Calculated properties

Calculations on Fe6AlB2 (Immm) with r²SCAN, from the optical spectrum yield a plasma frequency of the Drude term of 2.90 eV.